| formula | method | remark | log10 of the forward rate constant in s⁻¹ (200 °C, per site at unit coverages) | log10 of the forward rate constant in s⁻¹ (300 °C, per site at unit coverages) | log10 of the forward rate constant in s⁻¹ (400 °C, per site at unit coverages) | log10 of the backward rate constant in s⁻¹ (300 °C, per site at unit coverages) |
|---|---|---|---|---|---|---|
| the reaction CCHCHCHCHCC* + O* → CCCHCHCHCC* + OH* on Mo(110) | harmonic transition-state theory on r2SCAN+rVV10//rev-vdW-DF2 | the same calculation in rev-vdW-DF2 missed its lab check on barriers | -7.8 | -4.1 | -1.5 | 3.8 |